Computed values

HSE06 (partly with r²SCAN force constants) + T-matrix and Boltzmann transport gives a Sn-on-In substitution in ZnInGaO4 (IGZO) in R3m, no. 160 (ordered structure, charge state +1, phonon-carrier scattering neglected, defect concentration 1×10²⁰ cm⁻³, directionally averaged) (remark: the same calculation in r2SCAN missed its lab check on dopants that give free carriers; the defect's scattering is probably a little low; the real, disordered material conducts heat much less well) a lattice thermal conductivity κL at room temperature including only the force-constant perturbation of the defect of 24.7 W/m-K.